Calculated properties

free-standing (010) slab of polar orthorhombic (Pca21) ZrO2 with 6 cation layers, polar axis c, with 2 × (O added as a peroxide) on each face per 27 Å² cell
functional: HSE06 on r²SCAN+rVV10 geometries
remark: not checked against measurements
E_surf (mean of both faces, relative to the crystal and free O2 at 0 K): 2.05 J/m^2
E − E_ref (ref.: bulk monoclinic P21/c with isolated O2 at 0 K): 635.5 meV per cation
energy of the parent bulk crystal relative to the bulk monoclinic (P21/c) phase: 62.7 meV per cation
adsorption energy per O atom as peroxide, relative to the bare film and O2 (negative if favorable): 0.258 eV
absolute value of the vacuum-level discontinuity across the film: 0.02 eV
change in ionization potential relative to the bare film (from the bulk VBM, averaged over both surfaces): 1.83 eV

unsupported 6-cation-layer Hf0.5Zr0.5O2 (001) slab cleaved from the monoclinic P21/c phase, Hf and Zr in alternate planes, with 1 × (O replaced by 2 Cl) on each face per 27 Å² cell
functional: r²SCAN+rVV10
remark: not checked against measurements
E_surf (mean of both faces, relative to the crystal and free HCl and H2O at 0 K): 0.75 J/m^2
E − E_ref (ref.: bulk monoclinic P21/c with isolated HCl and H2O at 0 K): 208.8 meV per cation
energy of the parent bulk crystal relative to the bulk monoclinic (P21/c) phase: 0.4 meV per cation
substitution energy per O replaced with 2 Cl, relative to the clean slab, with HCl as reactant and H2O as by-product (negative if exothermic): -1.945 eV
absolute value of the vacuum-level discontinuity across the film: 0.41 eV
change in ionization potential relative to the bare film (from the bulk VBM, averaged over both surfaces): 0.71 eV

a free-standing (101) film of 3 cation layers cut from tetragonal (P42/nmc) HfO2, indexed on a 3.6 × 3.6 × 5.2 Å cell, with 4 × (O replaced by 2 F) on each face per 45 Å² cell
functional: one-shot HSE06 on r²SCAN+rVV10 orbitals and geometries
remark: not checked against measurements; it may have no barrier to the lower form; only metastable
E_surf (mean of both faces, relative to the crystal and free HF and H2O at 0 K): -0.55 J/m^2
E − E_ref (ref.: bulk monoclinic P21/c with isolated HF and H2O at 0 K): -101.3 meV per cation
substitution energy per O replaced with 2 F, relative to the clean slab, with HF as reactant and H2O as by-product (negative if exothermic): -1.217 eV
change in ionization potential relative to the bare film (from the bulk VBM, averaged over both surfaces): 2.86 eV

TaSi2 [P6422], (11-21) surface, outer planes as cut: Si/TaSi/Si/TaSi at depths of 0.0/0.1/1.5/1.6 Å
functional: RPBE//rev-vdW-DF2
remark: not checked against measurements
E_surf: 2.32 J/m^2

RhSi [Pnma], (100) surface, outer planes as cut: Rh2/Si/Si/Rh2 at depths of 0.0/1.0/1.8/2.8 Å, axes: 5.6 × 3.1 × 6.4 Å
functional: r²SCAN+rVV10//rev-vdW-DF2
remark: not checked against measurements
E_surf (at mid-range chemical potentials): 3.29 J/m^2

CuAl2 [I4/mcm], (001) surface, outer planes as cut: Al4/Cu2/Al4/Cu2 at depths of 0.0/1.2/2.4/3.7 Å, axes: 6.0 × 6.0 × 4.9 Å
functional: r²SCAN+rVV10//rev-vdW-DF2
remark: not checked against measurements; in this method the crystal is unstable against its neighbouring phases
E_surf (at mid-range chemical potentials): 1.14 J/m^2

free-standing (0001) film of 8 cation layers cut from layered hexagonal (P63/mmc) ZnO, indexed on a 3.4 × 3.4 × 4.4 Å cell, bare
functional: LDA on r²SCAN+rVV10 geometries
remark: not checked against measurements
E_surf (mean of both faces): 0.65 J/m^2
energy relative to bulk wurtzite (P63mc): 226.8 meV per cation
energy of the crystal that it was cut from relative to the bulk wurtzite (P63mc) phase: 123.7 meV per cation
absolute value of the vacuum-level discontinuity across the film: 0.01 eV

a free-standing (100) film of 5 cation layers cut from cubic (fluorite, Fm-3m) CeO2, bare
functional: r²SCAN+rVV10
remark: not checked against measurements
E_surf (mean of both faces): 1.91 J/m^2
energy relative to the bulk cubic (fluorite, Fm-3m) phase: 701.5 meV per cation
absolute value of the vacuum-level discontinuity across the film: 0.01 eV